Simulation summary

hybrid DFT (HSE06) run on F_O in a-InGaZnO4 (cooling rate 270 K/ps), fourfold-coordinated O site, originally 1.90 Å from Ga, 1.98 and 2.05 Å from two Zn, 2.19 Å from In (remark: a learned potential made the glass; not checked against measurements; one site in one model) finished: reaction energy of filling the O vacancy (negative if favourable) (from ½F2, charge 0 when empty and +1 when filled, Fermi level at the conduction band minimum) = -4.96 eV, reaction energy of filling the O vacancy (negative if favourable) (from ½F2, charge +2 when empty and +1 when filled, Fermi level at the conduction band minimum) = -4.00 eV